Simulation summary

crystal	system	theory	remark	forward H/D kinetic isotope effect at 125 °C	forward H/D kinetic isotope effect at 400 °C	kinetic isotope effect on the reverse rate constant, kH/kD, at 125 °C	kinetic isotope effect on the reverse rate constant, kH/kD, at 400 °C
O vacancy near the interface of SiO2 on a Si0.75Ge0.25(001) layer strained to the Si lattice	0.9 Å into the Si0.75Ge0.25 from interface 1, total charge 0, reaction: among the atoms of Si-Si + NH3, a step that breaks N-H and forms Si-H	r2SCAN + harmonic transition-state theory	one path at one site in one model; a more direct path may be much lower; only H's modes are counted; no tunnelling; not checked against measurements	5.3	2.7	2.0	1.7
near-interfacial oxygen vacancy in the SiO2/Si(001) system	5.9 Å into the amorphous SiO2 from interface 1, total charge 0, reaction: Si-Si + HCl → Si-Cl + H-Si	r2SCAN + harmonic transition-state theory	one path at one site in one model; may include a change elsewhere in the stack; only H's modes are counted; no tunnelling; not checked against measurements	2.3	1.9	2.5	1.8